Crystal	Method	Remark	298 K activation enthalpy for the singlet channel measured from the separated-reactant asymptote [kJ/mol]
the gas-phase insertion SiH2Cl2 + GeH2 → GeH3SiHCl2	ωB97M-V//ωB97X-D3(BJ)	this method missed its lab check on activation energies; a lower saddle may exist	-11.6